{"compound": "MnGe₄", "space_group": "#69", "method": "DFT (PBEsol)", "magnetization M [μB per atom]": 0.0}
{"compound": "Er₃GaO", "space_group": "#221", "method": "r2SCAN meta-GGA", "magnetization M [μB per atom]": 1.6}